Simulation summary

Task: estimate the DFT (r2SCAN) result for Hf3Sn2B3 (hafnium tin boride) [P-6m2].
Answer: average volume per atom 15.3 Å^3/atom